Computed values

Within r2SCAN+rVV10, single Au adatom on a free-standing pristine 1H-MoSe2 monolayer (remark: this method missed its lab check) is found to have an E_bind at the most favourable binding site, free-atom reference, positive when bound of 1.04 eV, a ΔE_TS for atom permeation, referenced to the gas-phase atom of 2.73 eV, a formation energy at the most stable site, referenced to bulk Au of 2.78 eV and a ΔE_TS for passing through the sheet (ref. bulk Au) of 6.54 eV. Within rev-vdW-DF2 on r2SCAN+rVV10 geometries, single W atom on free-standing ML 1T-SnS2 with a top-bottom S vacancy pair at the shortest possible separation (remark: the same calculation in r2SCAN+rVV10 missed its lab check; a lower state that displaces an atom of the sheet isn't counted) is found to have an E_bind at the most favourable binding site, free-atom reference, positive when bound of 7.15 eV and an energy relative to an adatom on the pristine sheet at its deepest site of -0.74 eV. Within rev-vdW-DF2 on r2SCAN+rVV10 geometries, single Mn atom on free-standing pristine h-BN monolayer (remark: the same calculation in r2SCAN+rVV10 missed its lab check) is found to have an E_bind at the most favourable binding site, free-atom reference, positive when bound of 0.16 eV and a ΔE_TS for atom permeation, referenced to the gas-phase atom of 5.59 eV. Within r2SCAN+rVV10, single Cr atom on free-standing ML 1H-WSe2 with one empty Se column (remark: this method missed its lab check) is found to have an E_bind at the most favourable binding site, free-atom reference, positive when bound of 2.33 eV, a formation energy at the most stable site, referenced to bulk Cr of 1.42 eV and an energy relative to an adatom on the pristine sheet at its deepest site of -1.44 eV. one Rh atom on free-standing monolayer 1H-MoS2 with one Mo vacancy was studied in HSE06+rVV10 on r2SCAN+rVV10 geometries (remark: the same calculation in r2SCAN+rVV10 missed its lab check), where its E_bind at the most favourable binding site, free-atom reference, positive when bound equals 9.39 eV, its ΔE_TS for atom permeation, referenced to the gas-phase atom equals -5.32 eV, its energy relative to an adatom on the pristine sheet at its deepest site equals -6.75 eV and its energy at the through-sheet saddle point with respect to an adatom on the defect-free sheet equals -2.68 eV. Within rev-vdW-DF2 on r2SCAN+rVV10 geometries, one Ni atom on a substrate-free 1T-SnS2 single layer with an isolated S vacancy in the upper atomic plane of S (remark: the same calculation in r2SCAN+rVV10 missed its lab check) is found to have an E_bind at the most favourable binding site, free-atom reference, positive when bound of 5.23 eV, a ΔE_TS for atom permeation, referenced to the gas-phase atom of -3.13 eV, an energy relative to an adatom on the pristine sheet at its deepest site of -0.62 eV and an energy at the through-sheet saddle point with respect to an adatom on the defect-free sheet of 1.48 eV. Interstitial H paired with Ta substituting for Cu in copper (space group Fm-3m) (separated by 1.91 Å, 3 host atoms adjacent to both, 3 Cu around H, 108-site supercell) was studied in r²SCAN (remark: not checked against measurements), where its binding energy of the complex (positive if association is favoured) equals -0.059 eV. one Ta atom on a substrate-free 1T-PtS2 single layer with an isolated S vacancy in the upper atomic plane of S was studied in r2SCAN+rVV10 (remark: this method missed its lab check; a lower state that displaces an atom of the sheet isn't counted; a site away from the opening is lower), where its E_bind at the most favourable binding site, free-atom reference, positive when bound equals 8.06 eV and its formation energy at the most stable site, referenced to bulk Ta equals 0.24 eV. an Sr atom adsorbed on divacancy-defective free-standing graphene was studied in rev-vdW-DF2 on r2SCAN+rVV10 geometries (remark: the same calculation in r2SCAN+rVV10 missed its lab check), where its E_bind at the most favourable binding site, free-atom reference, positive when bound equals 2.79 eV, its ΔE_TS for atom permeation, referenced to the gas-phase atom equals 1.83 eV, its energy relative to an adatom on the pristine sheet at its deepest site equals -1.86 eV and its energy at the through-sheet saddle point with respect to an adatom on the defect-free sheet equals 2.76 eV. single Ru atom on freestanding 1H-WS2 monolayer with two adjacent S column vacancies (four S atoms missing) was studied in RPBE on r2SCAN+rVV10 geometries (remark: the same calculation in r2SCAN+rVV10 missed its lab check), where its E_bind at the most favourable binding site, free-atom reference, positive when bound equals 4.13 eV, its ΔE_TS for atom permeation, referenced to the gas-phase atom equals -1.99 eV, its energy relative to an adatom on the pristine sheet at its deepest site equals -2.20 eV and its energy at the through-sheet saddle point with respect to an adatom on the defect-free sheet equals -0.06 eV. Within RPBE on r2SCAN+rVV10 geometries, K adatom on free-standing O-doped 1H-MoTe2 monolayer (one upper-face Te replaced by O) (remark: the same calculation in r2SCAN+rVV10 missed its lab check) is found to have an E_bind at the most favourable binding site, free-atom reference, positive when bound of 1.49 eV, a ΔE_TS for atom permeation, referenced to the gas-phase atom of 3.62 eV, an energy relative to an adatom on the pristine sheet at its deepest site of -0.67 eV and an energy at the through-sheet saddle point with respect to an adatom on the defect-free sheet of 4.44 eV. one Ru atom on free-standing pristine monolayer 1H-MoS2, at 4% biaxial tension was studied in RPBE on r2SCAN+rVV10 geometries (remark: the same calculation in r2SCAN+rVV10 missed its lab check), where its E_bind at the most favourable binding site, free-atom reference, positive when bound equals 2.45 eV and its ΔE_TS for atom permeation, referenced to the gas-phase atom equals -1.13 eV. Within HSE06+rVV10 on r2SCAN+rVV10 geometries, one Sb atom on free-standing monolayer 1H-MoS2 with a vacancy of one Mo and three of its S neighbours (cut from the upper face) (remark: the same calculation in r2SCAN+rVV10 missed its lab check) is found to have an E_bind at the most favourable binding site, free-atom reference, positive when bound of 2.98 eV, a ΔE_TS for atom permeation, referenced to the gas-phase atom of -1.79 eV, an energy relative to an adatom on the pristine sheet at its deepest site of -2.68 eV and an energy at the through-sheet saddle point with respect to an adatom on the defect-free sheet of -1.49 eV. one Bi atom on defect-free freestanding single-layer GaS was studied in RPBE on r2SCAN+rVV10 geometries (remark: the same calculation in r2SCAN+rVV10 missed its lab check), where its E_bind at the most favourable binding site, free-atom reference, positive when bound equals -0.09 eV and its ΔE_TS for atom permeation, referenced to the gas-phase atom equals 3.67 eV. Within rev-vdW-DF2 on r2SCAN+rVV10 geometries, one Pt atom on free-standing monolayer h-BN with a single B vacancy, at 4% biaxial tension (remark: the same calculation in r2SCAN+rVV10 missed its lab check) is found to have an E_bind at the most favourable binding site, free-atom reference, positive when bound of 7.53 eV, a ΔE_TS for atom permeation, referenced to the gas-phase atom of -6.75 eV, an energy relative to an adatom on the pristine sheet at its deepest site of -5.47 eV and an energy at the through-sheet saddle point with respect to an adatom on the defect-free sheet of -4.69 eV. Within RPBE on r2SCAN+rVV10 geometries, a single Pd atom on unsupported pristine trigonal-prismatic (1H) monolayer WSe2 at 6% equibiaxial tensile strain (remark: the same calculation in r2SCAN+rVV10 missed its lab check) is found to have an E_bind at the most favourable binding site, free-atom reference, positive when bound of 1.56 eV and a ΔE_TS for atom permeation, referenced to the gas-phase atom of 0.35 eV.